According to GGA-PBEsol, a neutral V_{Ge} center (8-fold site) in Hf5Ge4 [P63/mcm] (cell size N_atoms = 36) has a density of electronic states g(E) within roughly 0.4 eV on either side of the Fermi level of 0.481 states/eV per atom.
At the PET-MAD-S 1.6 (machine-learned potential) level, Pb2CaTe3 [P-3m1] shows a G_Hill of 21.96 GPa, an isotropic Young's modulus in the Voigt–Reuss–Hill (VRH) scheme of 55.69 GPa, an elastic stiffness coefficient c11 of 67.15 GPa, an elastic stiffness coefficient c12 of 20.91 GPa, an elastic stiffness coefficient c13 of 31.33 GPa and an elastic stiffness coefficient c33 of 58.66 GPa.
At the r²SCAN level, the ordered Mg0.8Zn0.2Ag(110) surface [P4/mmm] (film thickness 6.9 Å) shows an E_vac − EF of 4.09 eV.
According to HSE, the ordered CdS0.5Te0.5(100) surface [Pmn21] (film thickness 10.9 Å) has a theoretical minimum vertical band gap of 2.265 eV.
According to GGA-PBEsol, the SnZnBa2(110) surface [Fm-3m] (film thickness 11.6 Å) has an E_vac − EF of 2.58 eV.
According to HSE, the Ga2In2N3As(010) surface [Cm] (film thickness 3.4 Å) (remark: doubtful: it includes the strain energy of another functional's geometry) has a γ_surf of 0.40 J m-2.
According to SOGGA, the (010) surface of ZnInGeAs3 [Cm] (6.1 Å film) has an electron affinity of 4.67 eV.
At the HISS level, the PtFe4(110) surface [I4/m] (film thickness 13.8 Å) shows a theoretical VBM–CBM gap of 0.00 eV.
At the r2SCAN+SOC level, the SnPd2La2(100) surface [P4/mbm] (film thickness 11.7 Å) shows an E_vac − EF of 2.56 eV.
At the HSE level, the RuFrF6(11-20) surface [R-3m] (film thickness 8.1 Å) shows a theoretical VBM–CBM gap of 3.86 eV.
According to GGA-PBEsol, a Mg_{Mn} center (site 1 of 2) in Mn2W [P63/mmc] (1 of 24 replaced) has a density of electronic states g(E) within roughly 0.4 eV on either side of the Fermi level of 1.258 states/eV per atom.
According to r2SCAN+D3(BJ), Al2Si2P3Br3 [P31m] has an a of 6.511 Å, a unit-cell edge length c of 7.295 Å, a mass per unit volume of 2.745 g/cm^3, an average nearest-neighbor distance of 2.232 Å and an average spacing between neighboring layers of 7.295 Å.
At the WC level, the ZnAu2Mn(110) surface [Fm-3m] (film thickness 8.9 Å) shows a density of electronic states g(E) within roughly 0.2 eV on either side of the Fermi level of 0.481 states/eV per atom and a largest local magnetic moment (spin contribution) of 4.117 Bohr magnetons.
According to PBEsol+SOC, the (110) surface of ScTiCo2 [P4/mmm] (4.2 Å film) has an E_vac − EF of 3.71 eV.
According to vdW-DF-cx, GaPdRhBa2 [P4/nmm] has a density of electronic states g(E) within roughly 0.4 eV on either side of the Fermi level of 0.461 states/eV per atom.
At the r²SCAN level, Bi substituting for Al in Al6Ge5 [R-3c] (2.78% Bi) shows an a of 11.53 Å, a unit-cell edge length c of 11.72 Å, an average bond length at the dopant site (5 nearest neighbors) of 2.894 Å and an atomic volume change ΔΩ/Ω0 of 1.382 %.